Computed values

Compound; Space group; System; Theory; Remark; Work function [eV]
TiCo3; P63/mmc; (10-10) face, 10.9 Å film; r²SCAN+rVV10; doubtful; 4.9
YB2C; Pbam; (010) face, 6.8 Å film; optB86b-vdW; -; 3.5
ZrPdSb; Pnma; (001) face, 11.9 Å film; HSE06; -; 3.7
MgPt2In; I4/mmm; (100) face, 10.4 Å film; HISS; -; 4.1
CrGe; P6/mmm; (10-10) surface, 14.3 Å film; PBEsol; -; 4.5
Sc3Cu; Immm; (010) face, 7.1 Å film; PBEsol; -; 3.5
BaPtSi3; I4mm; (100) face, 4.4 Å film; GAM; -; 3.3
ordered Ga0.2Al0.8As0.8Sb0.2; I-4m2; (100) face, 6.1 Å film; PBEsol; doubtful; 4.8
PtCu2Al; F-43m; (110) face, 6.3 Å film; HSE12s; -; 4.8
NiAl5; P4/mmm; (110) surface, 5.9 Å film; HLE17; -; 5.1
Y2Ni2Ga; Immm; (100) face, 6.2 Å film; HSE12s; -; 3.4
IrCoGe2; P4/mmm; (110) face, 4.1 Å film; vdW-DF2; -; 5.1
MgRuRhSi; F-43m; (110) face, 12.6 Å film; HSE06; -; 4.3
Cu4Zn3Al2; P-3m1; (10-10) surface, 10.8 Å film; HSE06; -; 4.5
Mn4Co3Ni; I4/mmm; (100) face, 6.0 Å film; r²SCAN+rVV10; -; 4.5
Ni4Zn3Ge; I4/mmm; (100) face, 7.7 Å film; LDA; -; 4.4